1. HLiPt (P4/mmm): DFT-PBEsol square-wire resistivity ρ (w = 8 nm, T = 300 K, SOC included) 5.7 micro-ohm cm
2. HfOs2Ti (Fm-3m): DFT-PBEsol square-wire resistivity ρ (w = 8 nm, T = 300 K, SOC included) 42.8 micro-ohm cm
3. AuCdSn (F-43m): DFT-PBEsol square-wire resistivity ρ (w = 8 nm, T = 300 K, SOC included) 22.3 micro-ohm cm
4. RuTa2W (Fm-3m): DFT-PBEsol square-wire resistivity ρ (w = 8 nm, T = 300 K, SOC included) 40.9 micro-ohm cm
5. Ca2Cu3NaSb3 (P-6m2): DFT-PBEsol square-wire resistivity ρ (w = 8 nm, T = 300 K, SOC included) 29.8 micro-ohm cm
6. LiPt (P-6m2): DFT-PBEsol square-wire resistivity ρ (w = 8 nm, T = 300 K, SOC included) 8.4 micro-ohm cm
7. B2 TiOs (Pm-3m): DFT-PBEsol square-wire resistivity ρ (w = 8 nm, T = 300 K, SOC included) 29.9 micro-ohm cm